Task: estimate the SevenNet-l3i5 (machine-learned potential) result for a neutral Cu-site vacancy (V(Cu)) (4-fold site) in orthorhombic Ca₂LaCu₄Si₄ (space group Immm) (supercell size: 33 atoms, reference: pure elements).
Answer: formation energy E_f 1.10 eV